First-principles data

RPBE on r2SCAN geometries predicts that interstitially incorporated Ge in amorphous MoN (largest interstitial voids as initial sites, relaxed, arithmetic mean over sites) (remark: the same calculation in r2SCAN missed its lab check; a learned potential made the glass; an estimate, as the glass settled further at some sites; single hops understate the barrier to diffusion) has an E_sol at the TS of the minimum-barrier hop (vs. bulk Ge) of 2.69 eV.

DFT-HSE06 gives Bi on Ge's site next to S on Ge's site in diamond-cubic Ge (Fd-3m) (in its lowest form at each charge) a V_rel (q = -1, E_F = VBM) of 14.9 Å³, a relaxation volume in charge state -1 with the Fermi level at the conduction band minimum of 6.8 Å³, a lowest (most negative or least positive) strain derivative of the formation energy among defect orientations, (001) biaxial tension, charge state -1, Fermi level at the valence band maximum of -137 meV/%, a max. slope of formation energy vs. (001) biaxial tensile strain across orientational variants of the defect, q = -1, E_F = VBM of 11 meV/%, a strain sensitivity of the defect formation energy under [110] uniaxial tensile stress, signed minimum over orientations (q = -1, Fermi level at VBM) of -86 meV/% and a maximum strain derivative of the defect formation energy over orientations, uniaxial tension along [110], charge state -1, Fermi level at the VBM of 24 meV/%.

PBEsol ΔSCF on r2SCAN+rVV10 geometries predicts that a surface Mo atom (bonded to H and 10 Mo, and to C of the adsorbate; 0.1 Å above the adsorbate-free surface's top heavy atom; one of 2 alike) beside reacted SiH2(NEt2)2 (split into C8H21N2Si (on Mo) and H (on Mo)) on bare Mo(110) surface (adsorption density 0.65 nm⁻²) (remark: its lab check passed, but had no case like this; other products may be lower) has a BE(Mo 3d5/2) relative to the Fermi edge with single-line experimental calibration of 227.80 eV and a Mo 3d5/2 binding energy shift relative to the substrate peak of -0.09 eV.

r2SCAN + harmonic transition-state theory on rescaled RPBE geometries and vibrations gives interstitial C diffusion in cobalt (P6₃/mmc) (spin-polarized (FM), fast direction, parallel to the (001) plane) (remark: the same calculation in RPBE missed its lab check on diffusivities; this functional tends to overestimate metals' moments) a base-10 logarithm of the diffusivity D (m²/s) at 100 °C of -22.1, a base-10 logarithm of the diffusivity D (m²/s) at 400 °C of -14.8, a base-10 logarithm of the diffusivity D (m²/s) at 800 °C of -11.3, an activation energy for diffusion from the Arrhenius slope at 400 °C of 1.22 eV and a log₁₀[D₀/(m² s⁻¹)] at 400 °C of -5.6.

DFT-r2SCAN gives the C(O)–Ga(Zr) complex in m-zirconium dioxide (charge +1, at a 3-fold site of O, C1 symmetry, local vibrational mode: the 2nd highest of 2, an asymmetric O-C-O stretch) (remark: its lab check passed, but had no case like this; the structure may be metastable in r2SCAN) a harmonic isotopic shift Δν relative to ¹²C on ¹³C labeling of the defect's C atom of -18.0 cm⁻¹ and a harmonic wavenumber shift Δν for ¹⁸O-for-¹⁶O substitution at one oxygen atom 1.43 Å from the defect's carbon of -14.1 cm⁻¹.

DFT-r2SCAN predicts that N on Si's site with added H near the interface of Si4O5N2 on Si(001) (2.1 Å into the Si from interface 1) (remark: one site in one model; one charge is only metastable; the passivant doesn't stay bonded at the defect; includes a wider rearrangement of the stack; its depth differs with its charge; the same calculation in HSE06 missed its lab check) has a +2/0 trap level above the silicon valence band edge of -0.50 eV and a 0/-2 trap level above the silicon valence band edge of 1.74 eV.

DFT-HSE06 predicts that interstitial H near the interface of SiO2 on the polar faces of Al0.25Ga0.75N (1.5 Å into the amorphous SiO2 from interface 1, the metal face, (0001), of Al0.25Ga0.75N against SiO2, bonded to 1 O at charge +1, bonded to 1 Ga at charge -1) (remark: one site in one model; a metastable level; the H stays a proton, with its electrons on the stack's own atoms; this method missed its lab check) has a (+1/0) charge transition level above the VBM of Al₀.₂₅Ga₀.₇₅N of 3.43 eV, a distance below the Al₀.₂₅Ga₀.₇₅N CBM of the Fermi level at which charge states +1 and 0 have equal formation energy of 0.29 eV, a thermodynamic charge-state transition energy (+1/0) measured from the valence band top of amorphous SiO₂ of 4.43 eV, a (+1/0) charge transition level below the CBM of amorphous SiO₂ of 3.05 eV, a (0/-1) charge transition level above the VBM of Al₀.₂₅Ga₀.₇₅N of 1.66 eV and a distance below the Al₀.₂₅Ga₀.₇₅N CBM of the Fermi level at which charge states 0 and -1 have equal formation energy of 2.06 eV.

DFT-HSE06 gives the C(As)–V(As) complex in gallium arsenide (charge +1, spin 1/2, about Cs symmetry, nucleus: Ga with 3 As at 2.41 Å, 4.27 Å from the atom with the most spin, mean of 2 alike) (remark: this charge is never the stable one; the isotropic part lacks core polarization) a principal value of A(⁶⁹Ga) closest to zero of 11.3 MHz, a gallium-69 hyperfine parameter along the principal axis of second-strongest coupling of 11.7 MHz and a ⁶⁹Ga principal hyperfine coupling constant (largest in magnitude) of 67.8 MHz.